Computed values

substitutional Ru on the W site with an adjacent H adatom in freestanding single-layer 2H-WS$_2$ | r²SCAN+rVV10 (remark: not checked against measurements) | formation energy when neutral (from hcp Ru, H2 gas and bcc W): 3.10 eV
amorphous ternary oxide containing indium and gallium in a mole ratio of 1 to 2, O atom (bonded to 3 Ga; 3.26 Å from the defect) at an O vacancy holding one H (charge +1; as H on metal; the missing O was bonded to 1 In and 2 Ga; nearest metals Ga at 1.7 Å, In at 2.2 Å, Ga at 2.4 Å, In at 3.2 Å and Ga at 3.6 Å) | HSE06 on r²SCAN geometries (remark: such values missed their lab check; a learned potential made the glass) | ¹⁷O quadrupole coupling C_Q (eQV_zz/h): 3.30 MHz
surface-hydroxylated (0001) α-Al$_2$O$_3$ (areal density of bridging OH = 15.3 nm⁻²), C atom (in a molecule with no bond to the surface; bonded to 3 C and Ru; one of 2 alike) of intact adsorbed tricarbonyl(2,3-dimethylbutadiene)ruthenium, adsorbed at a surface density of 0.73 × 10¹⁴ per cm² | r²SCAN ΔSCF on r²SCAN+rVV10 geometries (remark: its lab check passed, but had no case like this) | binding energy E$_b$ of the carbon 1s level with respect to the vacuum level of the surface without adsorbates (calibrated to one measured line): 289.68 eV
(Zn, W)-codoped w-GaN with Zn on 37.5% and W on 12.5% of cation sites, stress-free, Ga$_{24}$Zn$_{18}$W$_6$N$_{48}$ SQS supercell, one configuration | r²SCAN+rVV10 | CN_eff(Ga): 3.7 | average first-shell bond length of Ga: 1.935 Å | CN_eff(Zn): 3.6 | average first-shell bond length of Zn: 2.004 Å | CN_eff(W): 3.9 | average first-shell bond length of W: 1.877 Å
amorphous InGaZnO$_4$ cooled from the melt at 3 K/ps, O atom (bonded to 1 In, 1 Ga and 1 Zn; 2.51 Å from the defect) at an O vacancy holding one H (charge -1; as H on metal; the missing O was bonded to 1 In, 1 Ga and 1 Zn; nearest metals Ga at 1.6 Å, In at 1.9 Å, Zn at 1.9 Å, Ga at 3.2 Å and In at 3.5 Å) | LAK on r²SCAN geometries (remark: such values missed their lab check; a learned potential made the glass; metals trap two of the electrons, and in HSE06 such forms are almost never as stable as charge +1; includes a lasting rearrangement of the glass; the sign means little, as η is near 1) | ¹⁷O quadrupole coupling C_Q (eQV_zz/h): -3.22 MHz
clean Ti(0001) single-crystal surface, ordered monolayer of the thiol C10H5F17S (R-SH → RS* + ½ H2, R = 1H,1H,2H,2H-perfluorodecyl), surface density 2.69 molecules per nm², 1 in each cell | optB88-vdW on rev-vdW-DF2 geometries (remark: this kind of calculation missed its lab check; r2SCAN+rVV10's magnetism here may be an artefact; such changes were mostly too negative; noisy by about 0.05 eV; without spin, though the layer may be magnetic) | work function shift ΔΦ on coating: -0.88 eV
amorphous In-Ga-Zn oxide (In:Ga:Zn = 4:2:3), O atom (bonded to 1 In and 2 Ga; 2.84 Å from the defect) at an O vacancy holding one H (charge -1; as H on metal; the missing O was bonded to 1 In, 1 Ga and 2 Zn; nearest metals Ga at 1.7 Å, Zn at 1.9 Å, Zn at 1.9 Å, In at 2.6 Å and Ga at 3.2 Å) | LAK on r²SCAN geometries (remark: such values missed their lab check; a learned potential made the glass; metals trap two of the electrons, and in HSE06 such forms are almost never as stable as charge +1) | ¹⁷O quadrupole coupling C_Q (eQV_zz/h): 4.92 MHz
tetragonal lead titanate in P4mm, substitutional iridium on the lead site (Ir$_{Pb}$) | DD-RSH-CAM | r$_{min}$(Ir–O), charge state q = +2: 1.87 Å | distance of the Ir atom from the lattice site, charge +2: 1.25 Å | r$_{min}$(Ir–O), charge state q = +1: 1.95 Å | distance of the Ir atom from the lattice site, charge +1: 1.20 Å | r$_{min}$(Ir–O), charge state q = 0: 1.95 Å | distance of the Ir atom from the lattice site, charge 0: 1.40 Å
Sn substituting for Al at the Σ5 (310)[001] symmetric tilt grain boundary in RhAl with the CsCl structure, 1 solute atom per 0.84 nm² | PBEsol (remark: not checked against measurements) | minimum segregation energy over all sites, relative to a substitutional site in bulk RhAl (negative if bound): -1.49 eV
Pd at the Cu(111)/Ta-terminated rock-salt TaN(111) coincidence interface, solute occupying the most open Cu site, one per 0.72 nm², surface cells matched 13:9, rotated by 13.9°, TaN strained -2.3% and -2.3% | r²SCAN (remark: not checked against measurements; an idealized interface, with no sites tried inside the TaN; the partner has distorted) | segregation energy ΔE$_{seg}$ from a bulk Cu substitutional site (negative if bound): -0.03 eV
the reaction Rh(CH2CHCHCH2)(Cp)* → Rh(Cp)* + CH2CHCHCH2* on Rh(100) | harmonic transition-state theory on RPBE//rev-vdW-DF2 (remark: an adsorbate's ring lies on the surface, and has nearly left its metal; it probably has a faster way to split) | log10 of the forward rate constant in s⁻¹ at 200 °C: 6.6 | log10 of the forward rate constant in s⁻¹ at 300 °C: 7.7 | log10 of the forward rate constant in s⁻¹ at 400 °C: 8.5
diamond cubic silicon in Fd-3m, aluminum-carbon pair (Al$_{Si}$–C$_{i}$), spin-polarized, total moment 1 μB at charge state 0 and 0 μB at charge state -1, not the lowest-energy structure but a metastable one at charge state -1 | r²SCAN (remark: such energies were too low in their lab check) | vertical photoionization energy for electron emission from charge state -1: 0.19 eV | classical (Franck-Condon) emission energy for radiative hole capture at charge -1: 0.58 eV | vertical photoionisation energy for hole release from charge state 0: 0.73 eV
the aqueous half-reaction [PtCl(OH)3(H2O)2] + 2 e⁻ ⇌ [PtCl(OH)3]²⁻ + 2 H2O | r²SCAN-D4/SMD//B3LYP-D4 with 12 explicit outer waters (remark: the method's mean absolute error on like measurements is 0.30 V) | standard reduction potential E° versus the standard hydrogen electrode: 0.32 V
amorphous ternary oxide containing indium and gallium in a mole ratio of 2 to 1, O atom (bonded to 2 In and 1 Ga; 3.73 Å from the defect) at interstitial H (charge -1; as a hydroxyl; nearest metals In at 2.6 Å, In at 2.8 Å, In at 2.8 Å, In at 2.8 Å and Ga at 2.8 Å) | HSE06 on r²SCAN geometries (remark: such values missed their lab check; a learned potential made the glass; metals trap two of the electrons, and in HSE06 such forms are almost never as stable as charge +1; includes a lasting rearrangement of the glass) | ¹⁷O quadrupole coupling C_Q (eQV_zz/h): 5.85 MHz
surface reaction SiH$_2$Cl$_2$* → SiH$_2$Cl* + Cl* over Si-terminated CoSi$_2$(111) with a preadsorbed ethylcyclopentadienyl density of 3.4 per nm², 1.49 nm² surface supercell | harmonic transition-state theory on RPBE//rev-vdW-DF2 (remark: the layer rearranges into a lower form than its reference; the layer has a lower arrangement that the search missed; only an estimate, as no saddle converged) | log10 of the reverse rate constant in s⁻¹ at 300 °C, per site at unit coverages: 2.4
edge-site SiHF-Si bond of a Si10 cluster model of H-terminated Si(100), oxidized in water by a H$_2$O$_2$ + NH$_3$ mixture, stepwise oxidation mechanism, with 3 additional explicit waters, etchant as a preformed complex at 1 M | ωB97M-V/SMD//B3LYP-D4 (remark: this method missed its lab check; in ωB97M-V/SMD it lies below a neighboring minimum, so is no barrier from that side) | ΔG‡(TS1) vs. separated reactants (Si–O formation + H transfer, 25 °C): 20.8 kJ mol⁻¹
rutile GeO2 in P42/mnm, Fe on Ge's site, charge +1, spin 3/2, about D2h symmetry, nucleus: O with 3 Ge at 1.87 to 1.90 Å, 3.44 Å from the atom with the most spin, mean of 4 alike | DD-PBE0 on HSE06 geometries | ¹⁷O hyperfine coupling (A$_{xx}$ + A$_{yy}$ + A$_{zz}$)/3: -1.71 MHz | anisotropic part b of the ¹⁷O hyperfine interaction (A∥ = a$_{iso}$ + 2b): -0.56 MHz | ¹⁷O quadrupole coupling constant: 8.05 MHz | integrated spin magnetization in the atom's Voronoi volume: 0.008 electrons
supported Mo_4 cluster on bare β-phase Si$_3$N$_4$(0001), most stable configuration found, no reaction with the surface | r²SCAN+rVV10 (remark: this method missed its lab check; an atom lies within the surface; includes a change of depth between the clusters; the intact adatom is only metastable; the surface is metastable, as it has a lower form) | energy to remove one atom from the cluster as an isolated adatom: -0.56 eV
wurtzite aluminum nitride in P6$_3$mc, hafnium-vacancy pair (Hf$_{Al}$–V$_{N}$), charge -1, spin 1/2, about C1 symmetry, nucleus: Al with 3 N at 1.92 to 1.95 Å, 2.76 Å from the atom with the most spin | HSE06 (remark: the isotropic part lacks core polarization) | isotropic component of the aluminum-27 hyperfine interaction: -46.2 MHz | ²⁷Al dipolar hyperfine coupling b (A$_∥$ = a$_{iso}$ + 2b): 2.84 MHz
the gas-phase ligand exchange RhF6 + SiH2I2 → RhF5I + SiH2FI | r²SCAN-D4//ωB97X-D3(BJ) (remark: not checked against measurements; spin-contaminated; a ground state's spin is unsure) | reaction enthalpy ΔH$_r$ (298 K): -139.6 kJ mol⁻¹
Ir(111)-(2×2) with 0.25 ML of O in fcc sites, O atom (bonded to H and Si, and to Ir of the surface; donating an H bond to O) of intact adsorbed SiMe3(OH), adsorbed at a surface density of 0.98 × 10¹⁴ per cm² | r²SCAN ΔSCF on r²SCAN+rVV10 geometries (remark: not checked against measurements) | core-level O 1s binding-energy shift (relative to O bonded to H and Si in gaseous SiMe3(OH), after adding the adsorbate-free surface's work function): -0.29 eV | initial-state part of the O 1s shift (relative to O bonded to H and Si in gaseous SiMe3(OH), after adding the adsorbate-free surface's work function): 2.58 eV | final-state (screening) part of the O 1s shift (relative to O bonded to H and Si in gaseous SiMe3(OH), after adding the adsorbate-free surface's work function): -2.87 eV
amorphous In-Ga-Zn oxide (In:Ga:Zn = 3:2:1), O atom (bonded to 1 In and 2 Ga; 2.65 Å from the defect) at interstitial H (charge -1; as a hydroxyl; nearest metals Ga at 2.3 Å, Ga at 2.5 Å, In at 2.6 Å, In at 3.1 Å and In at 3.2 Å) | HSE06 on r²SCAN geometries (remark: such values missed their lab check; a learned potential made the glass; metals trap two of the electrons, and in HSE06 such forms are almost never as stable as charge +1; includes a lasting rearrangement of the glass) | ¹⁷O quadrupole coupling C_Q (eQV_zz/h): 5.49 MHz
In-Ga-Zn oxide (amorphous, 3:1:2 metal atomic ratio), Zn atom (bonded to 4 O; 3.74 Å from the defect) at an O vacancy with one H 2.1 Å away (charge -1; as H on metal; the missing O was bonded to 3 In; the metals nearest to the vacant site are In at 1.8 Å, In at 2.1 Å, In at 2.5 Å, In at 3.7 Å and In at 3.7 Å) | LAK on r²SCAN geometries (remark: such values missed their lab check; a learned potential made the glass; the structure isn't a minimum in HSE06; it may ionize in a larger cell; metals trap two of the electrons, and in HSE06 such forms are almost never as stable as charge +1) | C_Q(⁶⁷Zn): -30.0 MHz
TaN (tantalum nitride) in P-62m, vacancy-mediated zirconium diffusion, at a Ta lattice site with a paired Ta vacancy, rich limits bounded by the pure elements or by spontaneously forming vacancies, no competing compounds included | optB86b-vdW on r²SCAN geometries (remark: the same calculation in r2SCAN missed its lab check; may not be converged with the cell's size; diffusion in real samples may be far faster) | activation energy of diffusion with equilibrium vacancies, Ta-rich: 6.55 eV | activation energy of diffusion with equilibrium vacancies, N-rich: 3.87 eV
m-hafnium oxide, titanium-vacancy pair (Ti$_{Hf}$–V$_{O}$), O sublattice position coordinated by 3 Hf atoms, mean separation 2.08 Å, total spin magnetization 1 μB (charge state +1), 2 μB (charge state 0) | HISS (remark: the host also self-traps holes; such values missed their lab check) | PL FWHM (0 K, hole capture, initial charge 0): 0.52 eV
reaction Ni(CH2CHCH2)(Cp)* → Ni(CH2CCH2)(Cp)* + H* on Si-terminated NiSi2(111) precovered with 5.2 CH3 per nm², 1.15 nm² surface supercell | r²SCAN+rVV10//rev-vdW-DF2 (remark: the same calculation in rev-vdW-DF2 missed its lab check on clean surfaces' barriers; DFT didn't follow the whole path) | energy barrier for the surface reaction from the adsorbed initial state: 1.90 eV | E$_{TS}$ relative to the gas-phase reactant: 0.99 eV
monoclinic gallium oxide, beryllium-fluorine pair (Be$_{Ga}$–F$_{O}$), charge 0, at a 4-fold site of Ga and a 3-fold site of O, Cs symmetry, local vibrational mode: the 2nd highest of 2 | HSE06 at r²SCAN's lattice (remark: its lab check passed, but had no case like this; may lie within the host's longitudinal optical band) | ω$_{harm}$: 854 1/cm
In-Ga-Zn oxide (amorphous, 1:3:6 metal atomic ratio), Zn atom (bonded to 4 O; 3.77 Å from the defect) at an O vacancy holding one H (charge +1; as H on metal; the missing O was bonded to 1 Ga and 2 Zn; nearest metals Zn at 1.8 Å, Ga at 1.8 Å, Ga at 2.8 Å, Zn at 2.9 Å and Zn at 3.4 Å) | r²SCAN (remark: such values missed their lab check; a learned potential made the glass) | C_Q(⁶⁷Zn): -18.5 MHz | asymmetry parameter η of the electric field gradient tensor: 0.31
individual Mn atom on the (100) surface of Ag | transition-state theory on RPBE with r²SCAN+rVV10's prefactor (remark: the same calculation in r2SCAN+rVV10 missed its lab check on barriers) | adatom hop rate per path along the easy diffusion direction at 25 °C: 51000 s⁻¹ | adatom hop rate per path along the easy diffusion direction at 100 °C: 1.9e+06 s⁻¹ | adatom hop rate per path along the easy diffusion direction at 250 °C: 1.2e+08 s⁻¹ | adatom hop rate per path along the easy diffusion direction at 400 °C: 1.1e+09 s⁻¹
sliding parallel MoSi$_2$N$_4$ bilayer, from AbBcBbA BcCaCcB to AbBcBbA CaAbAaC stacking, compressive normal stress of 1 GPa across the layers, letters run bottom to top, capital letters denote anions | r²SCAN+rVV10 (remark: this method missed its lab check) | shear domain wall width (Frenkel-Kontorova model): 6.36 nm
interstitial O near the interface of SiO2 on the polar faces of 4H-SiC (model 3), 0.7 Å into the amorphous SiO2 from interface 1, the Si face, (0001), of 4H-SiC against SiO2, bonded to 1 C + 1 Si at charge +2, bonded to 2 Si at charge -2 | r²SCAN (remark: one site in one model; a charge may be bound only by the small cell; the same calculation in HSE06 missed its lab check) | effective correlation energy U_eff at charge state 0: 3.07 eV | effective correlation energy U_eff at charge state -1: 0.21 eV
rupture of the silicon–carbon bond of the low-k organosilicate model compound Si(CH$_3$)(OH)$_2$-CH$_3$ by the F⁻ anion in an aqueous medium, 3 more H2O in the explicit shell, etchant at 1 mol/L, alternative route, not the lowest found, dissociative (bond breaks first) | ωB97M-V/SMD//B3LYP-D4 (remark: this method missed its lab check; rough, as a constrained structure stands in for a saddle) | ΔG‡(25 °C, largest rise from reactants or any earlier minimum): 204.0 kJ mol⁻¹